solid Ru(C5H7O3)3 (C5H7O3 has SMILES COC(=O)C=C(C)[O-]), hypothetical molecular crystal isostructural with its aluminum counterpart, space group P-1, 2 formula units per primitive cell by rev-vdW-DF2 => mean Ru-O bond length 2.015 Å, closest intermolecular O···H contact 2.31 Å, closest intermolecular H···H contact 2.16 Å, closest intermolecular C···C contact 3.42 Å